First-principles data

Mg2PdZn2 [C2/c]; r2SCAN; plasma frequency 6.26 eV; rms Fermi velocity 8.98 ×10⁵ m/s; resistivity times mean free path 12.2 ×10⁻¹⁶ Ω m²; lowest plasma frequency 5.55 eV; highest plasma frequency 6.78 eV; resistivity times mean free path along best axis 10.6 ×10⁻¹⁶ Ω m²
Sr2NpZrO6 [C2/m]; r²SCAN+U; mean Bader basin volume (Sr) 17.2 Å³; mean Bader basin volume (Np) 16.1 Å³; mean Bader basin volume (Zr) 10.1 Å³; mean Bader basin volume (O) 14.9 Å³
AgInMo2O8 [C2]; r2SCAN; magnetisation 0.00 T
RbSiSe3 [P-1]; HSE06; calculated least direct gap 2.55 eV; calculated band gap with spin-orbit coupling 2.35 eV